Calculated properties

Al4Ge2La3 [C2/m], (0 1 0) face, 8.6 Å slab | rev-vdW-DF2 (remark: doubtful: it includes the strain energy of another functional's geometry) | surface energy σ 1.25 J m⁻²
Mo8Nb2W [C2/m], (1 1 0) face, 9.3 Å slab | HSE06 (remark: doubtful: it includes the strain energy of another functional's geometry) | surface energy σ 3.61 J m⁻²
Co2NiPd2 [I4mm], (1 1 0) face, 7.4 Å slab | HSEsol (remark: doubtful: it includes the strain energy of another functional's geometry) | surface energy σ 1.58 J m⁻²
Co4IrNi3 [P3m1], (11-20) face, 6.3 Å slab | r²SCAN | surface energy σ 2.43 J m⁻²
AlCoRhRu [P3m1], (11-20) face, 5.4 Å slab | PET-OMat-S (machine-learned potential) | surface energy σ 2.13 J m⁻²
LuPb2 [I4/mmm], (101) surface, 10.9 Å film | r²SCAN | surface energy σ 0.66 J m⁻²
LaOPZn [P4/nmm], (1 0 0) face, 8.0 Å slab | PBEsol | surface energy σ 0.97 J m⁻²
Mg2PbS3 [P-3m1], (11-20) face, 5.7 Å slab | HSE06 | surface energy σ 0.77 J m⁻²
Cs2PbSn2Te4 [C2/m], (0 1 0) face, 4.4 Å slab | HSE06 | surface energy σ 0.19 J m⁻²
AuPtTi [P4/nmm], (1 1 0) face, 9.5 Å slab | r²SCAN | surface energy σ 1.54 J m⁻²
B2Fe5 [Cmmm], (1 0 0) face, 5.8 Å slab | SevenNet-0 (machine-learned potential) | surface energy σ 2.37 J m⁻²
HfRuSi [Pnma], (010) surface, 8.1 Å film | PET-OMAD-S (machine-learned potential) | surface energy σ 2.53 J m⁻²
Ag2NiO2Se2Sr2 [I4/mmm], (1 0 0) face, 4.0 Å slab | r²SCAN | surface energy σ 0.88 J m⁻²
Al3RhRu2 [P-3m1], (10-10) face, 18.2 Å slab | r²SCAN | surface energy σ 2.83 J m⁻²
AuLaS2 [R-3m], (10-10) face, 7.7 Å slab | BEEF-vdW (remark: doubtful: it includes the strain energy of another functional's geometry) | surface energy σ 0.72 J m⁻²
Ru6Sc5Zr [Immm], (0 0 1) face, 20.2 Å slab | HISS (remark: doubtful: it includes the strain energy of another functional's geometry) | surface energy σ 2.15 J m⁻²
CsLaTe2 [R3m], (11-20) face, 11.7 Å slab | PBEsol+D3(BJ) (remark: doubtful: it includes the strain energy of another functional's geometry) | surface energy σ 0.67 J m⁻²
Rh3Ta [P6_3/mmc], (0001) face, 11.0 Å slab | PET-MAD-S 1.6 (machine-learned potential) | surface energy σ 2.62 J m⁻²
Cd4ZnSSe4 [R3m], (11-20) surface, 6.3 Å film | HISS (remark: doubtful: it includes the strain energy of another functional's geometry) | surface energy σ 0.39 J m⁻²
Pd4Pt5 [Immm], (0 0 1) face, 11.7 Å slab | EAM (force field) | surface energy σ 2.14 J m⁻²
Cd4HgS3Te2 [Cm], (0 1 0) face, 8.6 Å slab | HSE06 | surface energy σ 0.25 J m⁻²
Cd3SeTe4Zn2 [Imm2], (0 1 0) face, 8.8 Å slab | PET-MAD-S 1.6 (machine-learned potential) | surface energy σ 0.31 J m⁻²
Cu3In2 [P-3m1], (0001) face, 16.1 Å slab | SevenNet-0 (machine-learned potential) | surface energy σ 0.46 J m⁻²
PtCuAl4 [C2/m], (100) surface, 13.4 Å film | HSE06 (remark: doubtful: it includes the strain energy of another functional's geometry) | surface energy σ 1.35 J m⁻²